AlMe3 adsorbed on bare CoSi2(111), ending in a Si-Co-Si trilayer, coverage 0.91 per nm², intact / rev-vdW-DF2 (remark: not checked against measurements; at best metastable, as a reacted form is lower in r2SCAN+rVV10) / adsorption energy (against half a free Al2Me6 molecule): -0.20 eV
thermal ALD cycle Mo(C6H6)2 → purge → SiHCl3 → purge → H2 → purge for MoSi2 on Si-terminated MoSi2(112) of the tetragonal phase, doses: 10 Pa for 2 s then 100 Pa for 10 s then 100 Pa for 10 s, with 5 s purges / a mean-field microkinetic model on optB88-vdW//rev-vdW-DF2 (worse than guessing on published processes) (remark: this model missed its lab check; the model has no sink for the precursor's carbon, so any that stays limits growth; some by-products' volatility is assumed; no growth of MoSi2, with solid SiC favoured; that may be false, as this functional puts deposition too far uphill; the lack of growth may be false, as a ligand can't leave in the model) / net Mo growth per cycle (200 °C): 0.00 atoms/nm² / net Si growth per cycle (200 °C): 0.00 atoms/nm²